At the r²SCAN+rVV10 level, a neutral Ga atom on Si's site in 4H-SiC(11-20):H surface (lateral cell size 1.07 nm²) (remark: charges from the smooth valence density) shows a Bader charge of the Ga atom (in the top atomic layer) of 1.18 e, a Bader charge of the Ga atom (in the second atomic layer) of 1.24 e, a Bader charge of the Ga atom (in the third atomic layer) of 1.24 e, a Bader charge of the Ga atom (in the fourth atomic layer) of 1.24 e, a Bader charge of the Ga atom (in the fifth atomic layer) of 1.24 e and a Bader charge of the Ga atom (in the top atomic layer, without that site's H) of 1.19 e.